Computed values

Task: estimate the r2SCAN+rVV10 result for the reaction OH* + BuSH → SBu* + H2O (BuSH = butanethiol) on amorphous HfO2 with 6.7 OH/nm² (slab cell with a surface area of 1.19 nm²) (remark: one patch of a glass that a learned potential made).
Answer: interatomic distance across the newly formed Hf–S bond in the relaxed product 2.63 angstrom

Task: estimate the r2SCAN+rVV10 result for the reaction S-H* + Hf(NMe2)4 → S-Hf(NMe2)3* + HNMe2 (first ligand exchange) on 2×1-reconstructed Ge(100) with SH and H sharing each dimer and no alternation of the SH side along the row (lateral cell area of 1.28 nm²) (remark: the reference surface relaxed to a lower form).
Answer: interatomic distance of the newly created Hf-S bond in the reaction product 2.51 angstrom

Q: What does r2SCAN+rVV10 give for the reaction O-Hf(OMe)3* + H2S → O-Hf(OMe)2(SH)* + MeOH (co-reactant's ligand exchange; following O-H* + Hf(OMe)4 → O-Hf(OMe)3* + MeOH; the grafted Hf is bonded to one O and one OH of the surface) on α-cristobalite SiO2(101) with 4.9 single silanols per nm² (1.63 nm² cell)?
A: The interatomic distance of the newly created Hf-S bond in the reaction product is 2.51 angstrom.